First-principles data

We ran AM05 on defect chalcopyrite ZnGa2S4 (I-4) (+2% biaxial strain in the (001) plane) and found that its electron effective mass is 0.22 electron masses.
We ran PBEsol on W3MoO12 (I4mm) (+0.8% uniaxial strain along [001]) (remark: doubtful) and found that its electron effective mass is 0.23 electron masses.
We ran PBE on Cd3SeTe2 (P3m1) (+0.5% uniaxial strain along [1-100]) (remark: doubtful: the gap is so narrow that the bands may be inverted) and found that its electron effective mass is 0.04 electron masses.
When monoclinic YSc3InN5 (Cm) is calculated with PBEsol, the electron effective mass is 0.38 electron masses.
We ran PW91 on tetragonal TaSbO5 (I4mm) and found that its electron effective mass is 0.79 electron masses.
When wurtzite AlN (P63mc) (-4.5% uniaxial strain along [11-20]) is calculated with PBE, the electron effective mass is 0.30 electron masses.
We ran revPBE+D3(BJ) on tetragonal AuBr (P42/ncm) and found that its electron effective mass is 0.63 electron masses.
When Sc2InN3 (P-3m1) is calculated with MS2, the electron effective mass is 0.52 electron masses.